LiLaSnP2 (space group Pmmm, orthorhombic) was studied in DFT (PBE), where its density of states within about 0.4 eV of the Fermi level equals 0.309 states/eV per atom.
Neutral antisite vanadium on the Zr sublattice in C15 ZrV2 (24-atom supercell) was studied in DFT (PBEsol), where its density of states within about 0.4 eV of the Fermi level equals 1.762 states/eV per atom.
RuVCN (space group P3m1, trigonal) was studied in rSCAN, where its density of states within about 0.4 eV of the Fermi level equals 0.533 states/eV per atom.
Within r2SCAN meta-GGA, neutral antisite vanadium on the Zn sublattice (next to 4 Ti and 8 Zn) in TiVZn6 (space group P4/mmm, tetragonal) (32-atom supercell) is found to have a density of states within about 0.4 eV of the Fermi level of 0.470 states/eV per atom, a spin polarisation near the Fermi level of -29.59 %, a net spin moment of the cell of 4.23 μB and a largest spin moment on one atom of 1.599 μB.